compound	symmetry	functional	σ_abs/V for a small spherical nanoparticle in water at λ = 400–700 nm [μm²/μm³]	σ_abs/V for a small spherical nanoparticle in water at λ = 700–1350 nm [μm²/μm³]
cubic Ba1 Bi12 Pt4	Im-3	r²SCAN+rVV10	15	4.3
Mg2HfSn	P4/mmm	r2SCAN	15	6.6
orthorhombic Ag10 Ca1 Pd2	Fmmm	r2SCAN	33	3.1
hexagonal Cu3 Mg2 Y1	P6_3/mmc	r2SCAN	24	3.9
trigonal Al1 Ga6 Y2	P-3m1	r2SCAN	9.9	3.3
gamma-Ga	-	r2SCAN	4.0	1.2
tetragonal Cu1 Ru1 Sc4	P4/mmm	r2SCAN	21	5.5
monoclinic Ag5 Ga2 In2	C2/m	r2SCAN	10	3.1
orthorhombic Rh1 Zn5	Immm	r2SCAN	11	6.6
CaPd2Sn2	C2/m	r2SCAN	25	6.2
tetragonal Ga1 Rh2 Y1	P4/mmm	r2SCAN	16	3.9
Sr2Ag4InGe3	P-4m2	r2SCAN	29	5.3
Ti4WRh3	P4/mmm	r2SCAN	12	4.2
tetragonal Pd4 Si1 Sr4	P4_2/n	r2SCAN	33	6.8
tetragonal Ir5 Ta1 Ti4	P4/mmm	r2SCAN	8.1	5.5
rhombohedral Ca1 Mg2 Sr4	R-3m	r2SCAN	56	6.9
orthorhombic Ge1 Pd2 Zr1	Cmcm	r2SCAN	14	4.7
tetragonal Cr1 N1	I4_1md	r2SCAN	12	4.9
La6Si2BiTe3	C2/m	r²SCAN+rVV10	12	5.4
MnRh2As	Immm	r2SCAN	12	5.3
monoclinic La1 Ru1 Zn2	C2/c	r2SCAN	14	3.7
orthorhombic Ba1 In1 Pt1 Sn2	Imm2	r2SCAN	17	5.8
tetragonal Ga1 Nb1 Ni1 Rh1	I-4m2	r2SCAN	9.0	3.3
orthorhombic Bi1 Sn1 Te2	Cmcm	r²SCAN+rVV10	10	3.8